Simulation summary

Within PET-MAD-S 1.6 (machine-learned potential), Hf at the Ti position in TiTa<sub>5</sub>Al<sub>2</sub>C<sub>4</sub> (P3m1) (1 out of 4) is found to have a substitutional energy of 0.18 eV.
A (11-20)-oriented surface of AuAg<sub>3</sub>In (R3m) (thickness t = 10.4 Å) was studied in DFT-LDA, where its average DOS within approximately ±0.2 eV of the Fermi level equals 0.384 states/eV per atom.